amorphous indium-gallium oxide (1:5 In:Ga), O atom (of a hydroxyl; neighbours Ga at 1.84 Å (which has 4 O), Ga at 1.89 Å (5 O); H at 1.027 Å; 1.03 Å from the defect) at interstitial H (charge +1; as a hydroxyl; nearest metals Ga at 2.3 Å, Ga at 2.5 Å, In at 2.8 Å, Ga at 2.8 Å and In at 3.3 Å) / LAK on r2SCAN geometries (remark: such values missed their lab check; a learned potential made the glass; includes a lasting rearrangement of the glass) / ¹⁷O quadrupole coupling constant (C_Q): 7.94 MHz / quadrupole asymmetry parameter η: 0.12
hydroxylated m-ZrO2(-111) slab with 4.5 bridge-bonded OH per nm² of surface, Cl atom (bonded to Si, and to Zr of the surface; accepting an H bond from O) of intact adsorbed Si2Cl6, θ = 0.75 nm⁻² / HSE06 ΔSCF on r2SCAN+rVV10 geometries (remark: not checked against measurements; partly dissociated, with a bond stretched by over 18%; a bond of the surface opens) / Cl 2p3/2 core-level shift (CLS) from the line of Cl bound to Si in gas-phase Si2Cl6: -2.92 eV
silicon (001) (clean, 2x1 reconstruction), band of the antisymmetric deformation of GeH3 bonded to Ge (2 modes per cell) at the reacting site after the step GeH4(g) → GeH3* + H* (at neighbouring atoms of two dimers in one row (bare Ge and bare Ge)), cell area 2.4 nm² / r2SCAN+rVV10 (remark: not checked against measurements; the product may have lower forms) / surface-normal component of the infrared intensity per cell: 0.7 km/mol
α-Al2O3(0001) (hydroxylated, bridging OH: 15.3 nm⁻²), band of the Al-O stretch of OH bonded to two Al (mixed with the Al-O stretch of OH bonded to two Al and Ru; one mode per cell) at the reacting site after the step O-H* + Ru(EtCp)2 → O-Ru(EtCp)* + EtCpH, cell area 1.4 nm² / PBEsol (remark: not checked against measurements; the product may have lower forms; less sure, as it couples to atoms that were held; rough, from few k-points) / sum of the two in-plane components of the infrared intensity per cell: 4.8 km/mol
O vacancy near the a-Al2O3/ZnO(11-20) interface, 5.3 Å into the amorphous Al2O3 from interface 1, total charge +2, reaction: H in the O vacancy + H on a nearby anion → the vacancy + H2 / HSE06 (remark: one path at one site in one model; not checked against measurements) / reverse barrier: 0.85 eV
initially adsorbate-free Cu(110) slab with S added at an areal density of 2.8 nm⁻², recoil ejection of S from the surface, outermost S atom with 5 S-Cu bonds to the surface, 5.594 eV recoil along the outward surface normal, 0.72 nm² cell, 0 K, single trajectory / r2SCAN molecular dynamics / magnetisation integrated within the S's atomic spheres at t = 9.22 fs: 0.00 μ_B / magnetisation integrated within the S's atomic spheres at t = 19.88 fs: 0.00 μ_B / magnetisation integrated within the S's atomic spheres at t = 33.39 fs: 0.00 μ_B / magnetisation integrated within the S's atomic spheres at t = 48.54 fs: 0.75 μ_B / magnetisation integrated within the S's atomic spheres at t = 72.48 fs: 0.91 μ_B / magnetisation integrated within the S's atomic spheres at t = 106.46 fs: 0.97 μ_B
the reaction Ni(tmeda)Cl2* → Ni(tmeda)Cl* + Cl* on Al/Ni-terminated NiAl(110) precovered with 5.5 C2H5 per nm², 1.64 nm² cell, tmeda: tetramethylethylenediamine / optB88-vdW//rev-vdW-DF2 (remark: the same calculation in rev-vdW-DF2 missed its lab check on clean surfaces' barriers; the layer has a lower arrangement that the search missed; the saddle has no imaginary mode on a rigid slab; the layer rearranges into a higher form than its reference, and a lower one may exist; the search may have missed a lower arrangement of the layer; any barrier to entering the layer is left out) / transition-state energy relative to the gas-phase reactant: -0.79 eV
α-quartz SiO2, germanium–tin defect pair (Ge_Si–Sn_Si), charge -1, spin 1/2, about C1 symmetry, nucleus: O with 1 Si at 1.58 Å and 1 Sn at 1.98 Å, 1.98 Å from the atom with the most spin / PBEsol on HSE06 geometries (remark: a lower, rearranged state exists) / isotropic hyperfine parameter a for ¹⁷O: -45.9 MHz / anisotropic part b of the ¹⁷O hyperfine interaction (A∥ = a_iso + 2b): -3.32 MHz / ¹⁷O NQCC: -4.90 MHz / net spin within the atom's Voronoi cell: 0.025 electrons